First-principles data

Calculations on Zn₀.₆₇Mg₀.₃₃O (wurtzite), Sc content 8.33% of cation sites, compensating cation vacancies 4.17% of cation sites (0 GPa, Zn₂₆Mg₁₆Sc₄O₄₈ quasirandom supercell, single configuration, one polar domain) with DFT-r2SCAN (remark: not checked against measurements) yield a C11 of 188 GPa, a C12 of 113 GPa, a C13 of 100 GPa, a C33 of 120 GPa and a C44 of 44 GPa.
Calculations on rock-salt MgO with 1 Ti for Mg and 1 Mg vacancy in 16 formula units (lowest arrangement found, stress-free, space group I4/mmm, pseudocubic axes a ≤ b ≤ c) with DFT (LDA) (remark: the same calculation in r2SCAN+rVV10 missed its lab check) yield a frequency of the soft mode polarized along a of 243 cm⁻¹, an ω_soft (E ∥ b) of 243 cm⁻¹, an ω_soft (E ∥ c) of 330 cm⁻¹, a proportion of the ionic dielectric response along a arising from the soft phonon of 0.19, a proportion of the ionic dielectric response along b arising from the soft phonon of 0.19 and a soft-mode share of the c-axis lattice permittivity of 0.32.
Calculations on GaAlAs2 (P-4m2) with C on 3.12% of the As sites (6.8×10²⁰ cm⁻³) (ordered alloy, periodic array of neutral dopants, at the undoped r2SCAN lattice, no spin-orbit coupling) with DFT-r2SCAN (remark: not checked against measurements) yield an energy shift on doping of the lowest component of the split conduction band minimum of -0.127 eV, a spectral weight of the lowest CBM-derived level of 27 %, a doping-induced shift of the second-lowest level of the split conduction band edge of 0.051 eV, a Bloch spectral weight of the next-to-lowest level of the split CB edge of 49 %, an energy shift upon doping of the third-lowest level of the split conduction band minimum of 0.103 eV and a spectral weight of the third-lowest level into which the conduction band edge splits of 21 %.
Calculations on subsurface interstitial O under the Ni-terminated δ-Ni2Si(100) surface (axes b < a < c, 1.9 O atoms/nm², most stable site 2.15 to 4.3 Å deep) with r2SCAN+rVV10 on rescaled rev-vdW-DF2 geometries (remark: the same calculation in rev-vdW-DF2 missed its lab check on pure metals; the clean slab may be magnetic) yield an absorption energy E_abs (O from gaseous H₂O minus H₂, negative values exothermic) of 2.50 eV.
With optB88-vdW//rev-vdW-DF2, we obtain for the reaction CH3OH* → CH3* + OH* on Rh(111) precovered with 2.5 Me-amd per nm² (1.57 nm² cell, Me-amd: N,N'-dimethylacetamidinate) (remark: not checked against measurements) a ΔE_rxn (species adsorbed separately) of 0.02 eV.
Calculations on vacancy-mediated migration of Ge in TaB₂ (P6/mmm) (substitutional on the Ta site, paired with V_Ta) with PBEsol on r2SCAN geometries (remark: the same calculation in r2SCAN missed its lab check) yield an E_a for diffusion at constant c_v of 4.83 eV.
Calculations on an O atom (bonded to 4 Ga; 3.28 Å from the defect) at interstitial H (charge -1; as H on metal; nearest metals Ga at 1.9 Å, In at 1.9 Å, Ga at 3.0 Å, Ga at 3.2 Å and Ga at 3.5 Å) in amorphous In-Ga mixed oxide with a molar In-to-Ga ratio of 1:5 with LAK on r2SCAN geometries (remark: such values missed their lab check; a learned potential made the glass; usually not the lowest form at this charge; the sign means little, as η is near 1) yield a ¹⁷O quadrupole coupling constant (C_Q) of 3.13 MHz.
Calculations on the vacancy–S complex (V_{N}–S_{N}) in wurtzite GaN (P6₃mc) (C1-symmetric defect with net charge +1) with RPBE at r2SCAN's lattice yield a mean S–Ga distance (defect S to 4 Ga neighbours) of 2.280 Å.
Calculations on a vertically stacked bilayer of ZrSSe over SnS₂ (ZrSSe ordered S-Zr-Se from below) in AbC AbC stacking (stacking notation starts at the bottom, capitals mark anions, common in-plane lattice imposed on the layers) with rev-vdW-DF2 (remark: not checked against measurements) yield an energy of the valence band top measured from the vacuum level above of -5.977 eV and a conduction band edge with respect to the vacuum level above the slab of -5.549 eV.
Calculations on the band of the bend of OH bonded to Si (mixed with the Si-O stretch of OH bonded to Si; the higher in wavenumber of 2 such; one mode per cell) at the reacting site before the step O-HfCl3* + HCOOH → O-HfCl2(O2CH)* + HCl (earlier: HfCl4 binds at O-H and loses Cl as HCl) on α-cristobalite SiO₂(101) with a single-silanol density of 4.9 nm⁻² (cell area 1.6 nm²) with r2SCAN+rVV10 (remark: such values missed their lab check in r2SCAN+rVV10) yield a harmonic vibrational frequency of 912 cm⁻¹.
Calculations on a wurtzite Al₀.₈₆Sc₀.₁₄N(0001) thin-film capacitor with its top and bottom Rh(111) electrodes shorted together (thickness 8 cation planes, cation-ordered alloy (zigzag chains of the less abundant cation), fcc-Rh strained in plane to the ferroelectric, atomically sharp interfaces, monodomain) with TASK on r2SCAN+rVV10 geometries (remark: the same calculation in r2SCAN+rVV10 missed its lab check; includes any change in the interface's bonding) yield an electron barrier change ΔΦ_n upon polarization switching (away from the electrode minus toward it) of -0.09 eV.
With RPBE on rescaled r2SCAN geometries, we obtain for P at an interstitial site in AlOs (Pm-3m) (most favorable position, P surrounded by 2 Al and 4 Os atoms, with respect to P in gaseous P2) (remark: not checked against measurements) a heat of solution without zero-point correction of 2.81 eV and an impurity solution energy after r2SCAN zero-point correction of 2.88 eV.
Calculations on interstitial-type H defect near the boundary of non-crystalline HfO₂ on non-crystalline In₂O₃ (site in a-In₂O₃ at 0.6 Å from interface no. 1, bound to 1 O in the +1 state and to 2 Hf plus 1 In in the -1 state) with DFT-HSE06 (remark: one site in one model; this method missed its lab check) yield a Fermi contact coupling of 1H at the atom carrying the most spin, charge state 0 of 902.0 MHz.
Calculations on N₂O(ad) → NO(ad) + N(ad) on Cp/Ir(111) (Cp precoverage 1.9 × 10¹⁴ cm⁻²) (surface cell area 1.61 nm²) with rev-vdW-DF2 (remark: this method missed its lab check on clean surfaces' barriers; the layer has a lower arrangement that the search missed; the barrier may be too high, as the path starts above the reactants' lowest state; counts from the reactant's rearranged layer; the top may be too high, as its layer is in a higher form than the reactant's; the clean surface's cell may differ in width) yield a change in transition-state energy from the clean surface, with both energies relative to the gas of 0.09 eV.
Calculations on the reaction SiBrI2* → SiBrI* + I* on Si-terminated ZrSi2(021) (axes c < a < b) with harmonic transition-state theory on RPBE//rev-vdW-DF2 (remark: no saddle, as the path falls straight to the products) yield a log10 of the rate constant of the forward reaction in s⁻¹ at 200 °C of 12.6, a log10 of the rate constant of the forward reaction in s⁻¹ at 300 °C of 12.6, a log10 of the rate constant of the forward reaction in s⁻¹ at 400 °C of 12.5 and a log10(k_rev/s⁻¹) at 300 °C, per site at unit coverages of 3.3.
With rev-vdW-DF2, we obtain for the elementary step CCHCH₂CHCCHCH₂CO* + O* → CCHCH₂CHCCHCHCO* + OH* on Pt(111) a r(C···H) of the scissile bond in the transition structure of 1.38 Å, a d_TS(H-O), forming bond of 1.25 Å, an imaginary frequency of the transition state (magnitude, rigid slab) of 1370 cm⁻¹, a net QTAIM charge on the adsorbate in the transition state of -0.78 e and a zero-point energy correction to the forward activation energy of -0.17 eV.